Simulation summary

When SnCuO2 in #99 is calculated with PBE+D3(BJ), the lattice constant a is 3.831 Å, the unit-cell parameter c is 4.229 Å, the density is 5.732 g/cm³, the mean nearest-neighbour (NN) spacing is 2.025 Å and the average layer-to-layer distance is 4.229 Å.